Calculated properties

r2SCAN+rVV10 run on hydroxylated rutile-type SnO2(110) with 4.7 μ1-OH and 4.7 μ2-OH per nm², reaction O-[C3H9Si]* + MoO2Cl2 → O-MoO2Cl* + [C3H9Si]Cl at a full inhibitor layer of (dimethylamino)trimethylsilane (bound by SiMe3(NMe2) + H* → SiC3H9* + C2H7N; 2.3 per nm²), simulation cell cross-section 1.29 nm² (remark: an unconfirmed saddle; sensitive to the slab's thickness) finished: Bader charge of the reacting O atom at the transition state = -1.30 e, Bader charge of the reacting Si atom at the transition state = 2.87 e, Bader charge of the reacting Mo atom at the transition state = 2.63 e, Bader charge of the reacting Cl atom at the transition state = -0.65 e
transition-state theory on optB88-vdW//r2SCAN+rVV10 run on clean Cu(111), (cyclopentadienyl)tris(dimethylamido)hafnium adsorbed on a full inhibitor layer of butanoic acid (bound by nPrCOOH → C4H7O2* + ½ H2; 6.1 per nm²), 1.48 nm² surface unit cell, gas-phase pressure of 10 Pa (remark: not checked against measurements; with estimated vibrations) finished: log10 of the equilibrium fractional coverage by the intact molecule at 250 °C, ignoring reactions = -8.9
transition-state theory on rev-vdW-DF2//r2SCAN+rVV10 run on disordered RuO2 layer on Ru(0001), with 3.8 OH per nm² (a model of ruthenium's native oxide), reaction Ru(EtCp)2 → C14H17Ru* + H* (by C-H scission, and then H2O leaves to the gas; Ru(EtCp)2 = bis(ethylcyclopentadienyl)ruthenium) at a full inhibitor layer of pyridine (bound by pyridine → pyridine*; 1.9 per nm²), less one molecule per cell,, 1.57 nm² cell, gas at 10 Pa (remark: not checked against measurements; its electronic state is in doubt; one patch of a glass that a learned potential made; with estimated vibrations) finished: Ea,des of the gaseous product at 250 °C (Arrhenius) = 0.74 eV, lg(k_des/s⁻¹) for gaseous product desorption, T = 250 °C = 6.2
transition-state theory on optB88-vdW//r2SCAN+rVV10 run on W(110), with half a layer of O in threefold hollows (2×1), tricarbonyl(trimethylenemethane)ruthenium adsorbed on a full inhibitor layer of (dimethylamino)trimethylsilane (bound by SiMe3(NMe2) → SiC3H9* + C2H6N*; 1.2 per nm²), less one molecule per cell,, 1.70 nm² cell, gas at 10 Pa (remark: not checked against measurements; with estimated vibrations) finished: log10 of the equilibrium fractional coverage by the intact molecule at 250 °C, ignoring reactions = -6.1
transition-state theory on r2SCAN+rVV10 run on clean Co(0001), reaction CoCp2 → C10H9Co* + H* (by C-H scission; CoCp2 = bis(cyclopentadienyl)cobalt) at a full inhibitor layer of acetic acid (bound by AcOH → C2H3O2* + ½ H2; 6.8 per nm²), less one molecule per cell,, 1.47 nm² surface unit cell, gas-phase pressure of 10 Pa (remark: not checked against measurements; its electronic state is in doubt; the inhibitors move aside, over an unknown barrier; with estimated vibrations) finished: Arrhenius parameter Ea for the rate constant from the adsorbed state at 250 °C = 1.12 eV, log₁₀ of the Arrhenius prefactor for the surface reaction starting from the adsorbed state, in s⁻¹, at 250 °C = 11.2, decadic logarithm of the rate coefficient in s⁻¹ for reaction out of the adsorbed state at 250 °C = 0.4
r2SCAN+rVV10 run on clean Mo(110), H2 adsorbed on a full inhibitor layer of trimethoxy(phenyl)silane (bound by SiPh(OMe)3 → SiC9H13O3* + ½ H2; 1.3 per nm²), simulation cell cross-section 1.54 nm² (remark: this method missed its lab check on layers' densities and losses) finished: molecular ΔE_ads (negative for binding) = -0.38 eV
transition-state theory on rev-vdW-DF2//r2SCAN+rVV10 run on amorphous Si3N4 with 4.3 NH2 and 4.3 NH per nm², carrying the product of N-H* + Ru(EtCp)(NC4H4) → N-Ru(EtCp)* + pyrrole, reaction Ru(EtCp)* + H2 → RuH(EtCp)* + H* (with that H on an atom that held the fragment), 1.16 nm² surface unit cell, gas-phase pressure of 10 Pa (remark: not checked against measurements; a higher saddle may lie on the way; a lower path may exist; its edge-sharing tetrahedra may be unusually reactive; one patch of a glass that a learned potential made; the precursor's own reaction is doubtful; the product can fall back, so it assumes a further step that takes 1 s; the slab has a lower form) finished: log10(r_net / s⁻¹) per site at 150 °C, competing reactions neglected = -11.0, log10(r_net / s⁻¹) per site at 250 °C, competing reactions neglected = -11.0, log10(r_net / s⁻¹) per site at 350 °C, competing reactions neglected = -11.0, log10(r_net / s⁻¹) per site at 450 °C, competing reactions neglected = -11.0
r2SCAN+rVV10 run on a-InGaZnO4 (6.9 OH/nm²), reaction Mo(PhEt)2 → Mo(PhEt)* + PhEt (Mo(PhEt)2 = bis(ethylbenzene)molybdenum), simulation cell cross-section 1.16 nm² (remark: not checked against measurements; one patch of a glass that a learned potential made; the slab has a lower form) finished: reaction energy before product desorption, relative to the separated reactants = -0.69 eV, reaction energy including product desorption, relative to the separated reactants = -0.09 eV, E(separated products) − E(separated reactants), with the surface annealed = -0.21 eV, desorption energy E_des of the gas-phase product = 0.60 eV
r2SCAN+rVV10 run on bare TiN(100) slab, reaction Hf(MeCp)2Me2 → Hf(MeCp)Me2* + MeCp* (Hf(MeCp)2Me2 = dimethylbis(methylcyclopentadienyl)hafnium), simulation cell cross-section 1.78 nm² finished: Bader charge of the reacting Ti atom at the transition state = 1.84 e, Bader charge of the reacting Hf atom at the transition state = 2.21 e
r2SCAN+rVV10 run on a-Ta2O5 (4.7 OH/nm²), H2 adsorbed on a full inhibitor layer of ethanol (bound by EtOH + OH* → C2H5O* + H2O; 4.7 per nm²), simulation cell cross-section 1.27 nm² (remark: one patch of a glass that a learned potential made; the slab has a lower form) finished: d_min(H_mol–H_surf) = 2.27 angstrom, total Bader charge of the adsorbed molecule = 0.00 e
transition-state theory on r2SCAN+rVV10 run on Si0.5Ge0.5(100), with OH on each dimer's Si and H on its Ge, on alternate sides of the row, reaction Ge-H* + Ru(EtCp)2 → Ge-Ru(EtCp)* + EtCpH (Ru(EtCp)2 = bis(ethylcyclopentadienyl)ruthenium) at a full inhibitor layer of (dimethylamino)trimethylsilane (bound by SiMe3(NMe2) + H* → SiC3H9* + C2H7N; 3.3 per nm²), 1.22 nm² cell, gas at 10 Pa (remark: not checked against measurements; a structure isn't fully relaxed; from a constrained structure, not a true saddle; one random arrangement of the alloy; the final products' energy is unknown; with estimated vibrations) finished: log10(r_net / s⁻¹) per site at 150 °C, competing reactions neglected = -74.4, log10(r_net / s⁻¹) per site at 250 °C, competing reactions neglected = -60.3, log10(r_net / s⁻¹) per site at 350 °C, competing reactions neglected = -50.8
transition-state theory on HSE06-D3(BJ)//r2SCAN+rVV10 run on amorphous Al2O3 (7.2 OH per nm²) after chemisorption of Mo(PhEt)2 as O-Mo(PhEt)(PhEt·H)* at O-H* sites, with no ligand released, reaction Mo(PhEt)(PhEt·H)* + H2 → Mo(PhEt·H)(H2)* + PhEt, 2.22 nm² surface unit cell, gas-phase pressure of 10 Pa (remark: not checked against measurements; a lower path may exist; one patch of a glass that a learned potential made; the slab has a lower form; with estimated vibrations) finished: decadic logarithm of the rate coefficient in s⁻¹ for reaction out of the adsorbed state at 250 °C = -0.7
transition-state theory on r2SCAN+rVV10 (no better than guessing on published processes) run on bare Ru(0001) versus hydroxylated wurtzite ZnO(0001), with 5.6 bridging OH per nm², initial uptake of bis(ethylcyclopentadienyl)ruthenium with no inhibitor, 10 Pa precursor partial pressure (remark: this method missed its lab check on sticking probabilities; first steps on ideal surfaces, not a film's selectivity; the limits are for a further step that takes 1 s or no time; this approach missed its lab check on selectivity; uptake on Ru(0001) may be too high; uptake on ZnO may be too high) finished: lower bound on log10 of the ratio of uptake rates, Ru(0001) to ZnO, at 250 °C = 9.2, lower bound on log10 of the ratio of uptake rates, Ru(0001) to ZnO, at 350 °C = 8.5, upper limit of log10 of the uptake rate on Ru(0001) over that on ZnO at 250 °C = 11.3, upper limit of log10 of the uptake rate on Ru(0001) over that on ZnO at 350 °C = 11.3
transition-state theory on optB88-vdW//r2SCAN+rVV10 (no better than guessing on published processes) run on bare NiAl(110) versus methylated amorphous SiO2 (a model of SiOCH), with 2.8 Si-CH3 and 1.4 OH per nm², initial uptake of tricarbonyl(2,3-dimethylbutadiene)ruthenium with no inhibitor, 10 Pa precursor partial pressure (remark: r2SCAN+rVV10 missed its lab check on sticking probabilities; first steps on ideal surfaces, not a film's selectivity; one patch of a glass that a learned potential made; the slab may have a lower form; this approach missed its lab check on selectivity; uptake on NiAl(110) may be too high; uptake on SiOCH may be too low) finished: decades of uptake selectivity, NiAl(110) over SiOCH, at 150 °C = 10.5
ωB97M-V//r2SCAN+rVV10 run on clean amorphous HfO2, reaction Ru(tmm)(CO)3 → Ru(tmm)(CO)2* + CO (Ru(tmm)(CO)3 = tricarbonyl(trimethylenemethane)ruthenium) at a full inhibitor layer of aniline (bound by aniline → C6H6N* + H*; 1.7 per nm²), less one molecule per cell,, simulation cell cross-section 1.19 nm² (remark: not checked against measurements; one patch of a glass that a learned potential made; the reference layer relaxed to a lower form) finished: ETS − E(separated reactants) = -0.01 eV, surface reaction barrier starting from the adsorbed state = 1.12 eV, change in transition-state energy due to the inhibitor (inhibited − uninhibited, most favorable site on each) = -0.15 eV, reaction energy before product desorption, relative to the separated reactants = -0.44 eV, reaction energy including product desorption, relative to the separated reactants = -0.02 eV
transition-state theory on rev-vdW-DF2//r2SCAN+rVV10 run on bare TiC(100) slab, reaction Mo(CO)6 → Mo(CO)5* + CO*, 1.21 nm² surface unit cell, gas-phase pressure of 10 Pa (remark: this method missed its lab check on sticking probabilities; the saddle may be that of another motion) finished: Arrhenius parameter Ea for the rate constant from the adsorbed state at 250 °C = 0.73 eV, decadic logarithm of the rate coefficient in s⁻¹ for reaction out of the adsorbed state at 250 °C = 7.0, log10 of the reverse rate constant in s⁻¹ at 250 °C = 6.3, log₁₀ of the forward reaction rate per surface site (s⁻¹) at 250 °C, back reaction ignored = 1.7
transition-state theory on r2SCAN+rVV10 (no better than guessing on published processes) run on bare Mo(110) vs. amorphous Al2O3 with 7.2 F per nm², initial uptake of bis(ethylbenzene)molybdenum with no inhibitor, 10 Pa precursor partial pressure (remark: this method missed its lab check on sticking probabilities; first steps on ideal surfaces, not a film's selectivity; one patch of a glass that a learned potential made; the slab has a lower form; this approach missed its lab check on selectivity; uptake on Mo(110) may be too high; uptake on fluorinated Al2O3 is rough) finished: common logarithm of the uptake-rate ratio Mo(110)/fluorinated Al2O3 at 150 °C = 19.7, common logarithm of the uptake-rate ratio Mo(110)/fluorinated Al2O3 at 250 °C = 16.1, common logarithm of the uptake-rate ratio Mo(110)/fluorinated Al2O3 at 350 °C = 14.1
transition-state theory on ωB97M-V//r2SCAN+rVV10 run on hydroxylated monoclinic ZrO2(-111), with 4.5 bridging OH per nm², reaction [C2H3O2]* + HfCl4 → Cl* + [C2H3O2]HfCl3* at a full inhibitor layer of acetic acid (bound by AcOH + OH* → C2H3O2* + H2O; 4.5 per nm²), less one molecule per cell,, 1.33 nm² cell, gas at 10 Pa (remark: not checked against measurements; a higher saddle may lie on the way; an unconfirmed saddle; in the adsorbed product the ligand only bridges to the surface; the product can fall back, so it assumes a further step that takes 1 s; with estimated vibrations) finished: log10(r_net / s⁻¹) per site at 150 °C, competing reactions neglected = 3.3, log10(r_net / s⁻¹) per site at 250 °C, competing reactions neglected = 2.7, log10(r_net / s⁻¹) per site at 350 °C, competing reactions neglected = 2.3
transition-state theory on optB88-vdW//r2SCAN+rVV10 run on (0001) facet of wurtzite-type ZnO bearing 5.6 bridging hydroxyl (OH) groups per square nanometer, reaction [C4H9S]* + Hf(NMe2)4 → NMe2* + [C4H9S]Hf(NMe2)3 (Hf(NMe2)4 = tetrakis(dimethylamido)hafnium) at a full inhibitor layer of butanethiol (bound by BuSH + OH* → C4H9S* + H2O; 5.5 per nm²), 1.44 nm² surface unit cell, gas-phase pressure of 10 Pa (remark: not checked against measurements; from a constrained structure, not a true saddle; the final products' energy is unknown; the polar slab has an unscreened field; with estimated vibrations) finished: log10(r_net / s⁻¹) per site at 150 °C, competing reactions neglected = -85.9, log10(r_net / s⁻¹) per site at 250 °C, competing reactions neglected = -70.9, log10(r_net / s⁻¹) per site at 350 °C, competing reactions neglected = -60.8
rev-vdW-DF2//r2SCAN+rVV10 run on amorphous TiO2 (4.1 OH/nm²) after the reaction Mo(C6H6)2 → Mo(C6H6)* + C6H6, reaction Mo(C6H6)* + H2 → Mo(H2)* + C6H6 (with the co-reactant's H-H bond parted), simulation cell cross-section 1.46 nm² (remark: not checked against measurements; a lower path may exist; a spin crossing wasn't calculated; one patch of a glass that a learned potential made; the precursor's own reaction is doubtful) finished: surface reaction barrier starting from the adsorbed state = 1.17 eV, ETS − E(separated reactants) = 0.56 eV
r2SCAN+rVV10 run on clean Ru(0001), H2O adsorbed on a full inhibitor layer of chlorotrimethylsilane (bound by SiMe3Cl → SiC3H8Cl* + ½ H2; 2.5 per nm²), simulation cell cross-section 1.57 nm² (remark: this method missed its lab check on layers' densities and losses; includes a rearrangement of the surface; some of the layer's molecules broke further as it was packed) finished: molecular ΔE_ads (negative for binding) = -0.59 eV
transition-state theory on optB88-vdW//r2SCAN+rVV10 run on a-SiO2 (F coverage: 4.1 nm⁻²), reaction Ru(PhEt)(Et-chd) → Ru(PhEt)* + Et-chd (Ru(PhEt)(Et-chd) = (1-ethyl-1,4-cyclohexadiene)(ethylbenzene)ruthenium), 1.45 nm² surface unit cell, gas-phase pressure of 10 Pa (remark: r2SCAN+rVV10 missed its lab check on sticking probabilities; a higher saddle may lie on the way; a lower path may exist; a structure isn't fully relaxed; an unconfirmed saddle; an upper limit; crowded by its periodic images; one patch of a glass that a learned potential made; the slab has a lower form) finished: log10(r_net / s⁻¹) per site at 150 °C, competing reactions neglected = -26.0, log10(r_net / s⁻¹) per site at 250 °C, competing reactions neglected = -20.0, log10(r_net / s⁻¹) per site at 350 °C, competing reactions neglected = -15.9, log10(r_net / s⁻¹) per site at 450 °C, competing reactions neglected = -13.0
transition-state theory on rev-vdW-DF2//r2SCAN+rVV10 run on bare cubic TaN(100), distorted, MoCl5 adsorbed on a full inhibitor layer of bis(dimethylamino)dimethylsilane (bound by SiMe2(NMe2)2 → SiC4H12N* + C2H6N*; 1.3 per nm²), less one molecule per cell,, simulation cell cross-section 1.54 nm² (remark: not checked against measurements; its electronic state is in doubt; the ideal slab's distortion is peculiar to this cell; with estimated vibrations) finished: molecular desorption activation energy from the local Arrhenius slope at 400 °C = 7.41 eV, base-10 logarithm of the rate constant for desorption of the intact molecule in s⁻¹ at 250 °C = -51.8, base-10 logarithm of the rate constant for desorption of the intact molecule in s⁻¹ at 400 °C = -35.8, base-10 logarithm of the rate constant for desorption of the intact molecule in s⁻¹ at 550 °C = -25.7
rev-vdW-DF2//r2SCAN+rVV10 run on a-MoO3 surface (4.1 OH nm⁻²) representing the native oxide of molybdenum, reaction O-H* + Mo(MeCp)(CO)2(NO) → O-Mo(CO)2(NO)* + MeCpH (Mo(MeCp)(CO)2(NO) = dicarbonyl(methylcyclopentadienyl)(nitrosyl)molybdenum), simulation cell cross-section 1.46 nm² (remark: not checked against measurements; a structure isn't fully relaxed; one patch of a glass that a learned potential made) finished: reaction energy including product desorption, relative to the separated reactants = 0.08 eV, desorption energy E_des of the gas-phase product = 0.87 eV
r2SCAN+rVV10 run on unpassivated (111)-oriented CoSi2 with a terminal Si-Co-Si trilayer, MoCl5 adsorbed on a full inhibitor layer of butanethiol (bound by BuSH → C4H9S* + H*; 3.6 per nm²), less one molecule per cell,, simulation cell cross-section 1.10 nm² finished: minimum interatomic distance between Cl of the adsorbed molecule and Si of the substrate surface = 2.23 angstrom, height of the precursor Mo atom above the topmost heavy atom of the undisturbed layer = -3.8 angstrom, total Bader charge of the adsorbed molecule = -1.75 e
transition-state theory on optB88-vdW//r2SCAN+rVV10 run on model of the native oxide film on cobalt, wurtzite CoO(0001) with bridging OH at a surface density of 5.7 nm⁻², tetrakis(dimethylamido)hafnium adsorbed on a full inhibitor layer of ethanol (bound by EtOH + OH* → C2H5O* + H2O; 5.7 per nm²), simulation cell cross-section 1.40 nm² (remark: not checked against measurements; this method nearly closes the oxide's gap; with estimated vibrations) finished: base-10 logarithm of the rate constant for desorption of the intact molecule in s⁻¹ at 150 °C = 9.9, base-10 logarithm of the rate constant for desorption of the intact molecule in s⁻¹ at 250 °C = 11.7, base-10 logarithm of the rate constant for desorption of the intact molecule in s⁻¹ at 350 °C = 12.9
transition-state theory on optB88-vdW//r2SCAN+rVV10 run on clean Rh(111), HfCl4 adsorbed on a full inhibitor layer of aniline (bound by aniline → C6H6N* + ½ H2; 3.0 per nm²), less one molecule per cell,, simulation cell cross-section 0.99 nm² (remark: not checked against measurements; its electronic state is in doubt; r2SCAN+rVV10's magnetism here may be an artefact; the inhibitors move aside, over an unknown barrier; with estimated vibrations) finished: molecular desorption activation energy from the local Arrhenius slope at 250 °C = 1.56 eV, base-10 logarithm of the rate constant for desorption of the intact molecule in s⁻¹ at 150 °C = -1.1, base-10 logarithm of the rate constant for desorption of the intact molecule in s⁻¹ at 250 °C = 2.5, base-10 logarithm of the rate constant for desorption of the intact molecule in s⁻¹ at 350 °C = 4.9
transition-state theory on rev-vdW-DF2//r2SCAN+rVV10 run on Si(110), with one H on each top Si atom, (cyclopentadienyl)tris(dimethylamido)hafnium adsorbed, 1.25 nm² cell, gas at 10 Pa (remark: not checked against measurements) finished: log10 of the equilibrium fractional coverage by the intact molecule at 250 °C, ignoring reactions = -10.3